| Compound | Symmetry | Case | Functional | Remark | Result |
|---|---|---|---|---|---|
| monoclinic ZrO₂ | P2₁/c, No. 14 | Si–Y defect pair (Si_Zr–Y_Zr), charge -1, C1 symmetry, local vibrational mode: the 2nd highest of 3 | DFT-r2SCAN | its lab check passed, but had no case like this | change in harmonic wavenumber when the defect's silicon-28 atom is replaced by silicon-30 -7.9 1/cm; ¹⁶O → ¹⁸O isotope shift of the harmonic frequency for an O atom 1.64 Å from the defect Si atom -25.3 1/cm |
| tetragonal TiSrO₃ | I4/mcm, No. 140 | Au replacing Ti, spin-polarized, total moment 0 μB at charge state -1 and 1 μB at charge state -2 | DD-r2SCAN + one-dimensional multiphonon theory with HSE06 coupling | one charge is never the lowest (negative U); depends on the cell's size; may include a distortion of the host itself; depends on where the coupling is taken; such values missed their lab check badly, and real capture can be far faster | direct multiphonon electron capture cross-section at 300 K, charge state -1 7.2e-16 cm² |